First-principles data

compound & symmetry & system & theory & remark & result \\
\hline
Ta2CoAgCu4 & P21/m & 2 + 2 superlattice & r2SCAN & - & average DOS within approximately ±0.4 eV of the Fermi level 0.505 states/eV per atom \\
PrFeSi2 & Cmcm & - & PBEsol & - & average DOS within approximately ±0.4 eV of the Fermi level 1.806 states/eV per atom; spin polarization ratio near the Fermi energy 68.12 %; maximum atom-resolved spin moment 1.797 μ_B \\
ordered AgInSe$_{0.5}$S$_{0.5}$Te & R3m & 1/1 superlattice & HSE06 & - & average DOS within approximately ±0.4 eV of the Fermi level 0.191 states/eV per atom \\
Ba$_{2}$Zn & I4/mmm & - & TASK & - & average DOS within approximately ±0.4 eV of the Fermi level 0.824 states/eV per atom \\
ordered CoVSe$_{1.5}$S$_{1.5}$ & Pm & 1/1 superlattice & LAK & - & average DOS within approximately ±0.4 eV of the Fermi level 0.474 states/eV per atom \\
AgAuCuI$_{4}$ & I$\bar{4}$ & - & HSE06 & - & average DOS within approximately ±0.4 eV of the Fermi level 0.604 states/eV per atom \\
ordered Ta$_{3}$Al$_{0.5}$Ga$_{0.5}$ & Amm2 & 1/1 superlattice & PBEsol & - & average DOS within approximately ±0.4 eV of the Fermi level 0.594 states/eV per atom \\
CrNa$_{2}$Se$_{4}$Ti & P2/m & - & r2SCAN & - & average DOS within approximately ±0.4 eV of the Fermi level 0.340 states/eV per atom; spin polarization ratio near the Fermi energy 97.87 %; maximum atom-resolved spin moment 3.327 μ_B \\
Co$_{8}$IrRh & P2/m & 1/1 superlattice & LDA & - & average DOS within approximately ±0.4 eV of the Fermi level 1.528 states/eV per atom; spin polarization ratio near the Fermi energy -16.62 %; maximum atom-resolved spin moment 1.509 μ_B \\
ordered Cr$_{2}$As$_{0.5}$P$_{0.5}$ & P4/nmm & 2/2 superlattice & HSE06 & not the ground state & average DOS within approximately ±0.4 eV of the Fermi level 0.320 states/eV per atom; spin polarization ratio near the Fermi energy -42.90 %; maximum atom-resolved spin moment 3.355 μ_B \\
CrHfN$_{2}$ & I4$_{1}$/amd & - & PBEsol & - & average DOS within approximately ±0.4 eV of the Fermi level 0.324 states/eV per atom; spin polarization ratio near the Fermi energy -3.62 %; maximum atom-resolved spin moment 2.508 μ_B; MAE (positive for easy axis) -0.022 meV per atom; magnetocrystalline anisotropy energy density (positive for an easy axis) -0.354 MJ/m³; orbital magnetic moment of the most magnetic element -0.016 μ_B \\
C$_{2}$Cr$_{2}$MoTa & Pm & - & HSE06 & - & average DOS within approximately ±0.4 eV of the Fermi level 0.526 states/eV per atom \\
HfZrNi2Cu2Al2 & P3m1 & 1 + 1 superlattice & r2SCAN & - & average DOS within approximately ±0.4 eV of the Fermi level 0.456 states/eV per atom \\
GaNY$_{3}$ & Pm$\bar{3}$m & - & HSE06 & - & average DOS within approximately ±0.4 eV of the Fermi level 0.319 states/eV per atom \\
BaPbS$_{6}$Ti$_{2}$ & P4/mmm & 1/1 superlattice & WC & - & average DOS within approximately ±0.4 eV of the Fermi level 0.290 states/eV per atom \\
C$_{2}$CrV$_{4}$Zr & Amm2 & 1/1 superlattice & PBEsol & - & average DOS within approximately ±0.4 eV of the Fermi level 0.735 states/eV per atom \\